Simulation summary

Compound & Symmetry & System & Functional & Substitution energy [eV] \\
\hline
orthorhombic HfZr3Bi4 & Pmmn & Mg-for-Bi substitution (Mg(Bi)) (site 1 of 3), on 1 of 16 sublattice sites & DFT-PBEsol & 1.00 \\